Computed values

Task: estimate the r2SCAN+U result for Rb2Cu3FeF12 (C2/m).
Answer: spontaneous magnetization 0.13 T and P(EF) 100 %

Q: What does r2SCAN give for EuLa₂B₂N₄ (Immm, orthorhombic)?
A: The spontaneous magnetization is 0.61 T and the P(EF) is 75 %.

Q: What does r2SCAN+rVV10 give for SnPuRbCl₆ (P312, trigonal)?
A: The spontaneous magnetization is 0.19 T.

Task: estimate the r2SCAN+rVV10 result for K3BiPu3S8 (R-3m).
Answer: spontaneous magnetization 0.39 T and P(EF) 100 %

Q: What does r2SCAN give for Pb₄Sr₅ (Pnma, orthorhombic)?
A: The spontaneous magnetization is 0.030 T and the P(EF) is -13 %.

Q: What does r2SCAN+rVV10 give for C₄H₁₄F₆N₂O₆P₂U₂ (P2₁/c, monoclinic)?
A: The spontaneous magnetization is 0.13 T.

Q: What does r2SCAN+rVV10 give for RuRbCs₂Cl₆ (Fm3̄m, cubic)?
A: The spontaneous magnetization is 0.037 T.

Task: estimate the r2SCAN result for Rh₅Ni₄ (I4/mmm, tetragonal).
Answer: spontaneous magnetization 0.78 T and P(EF) -34 %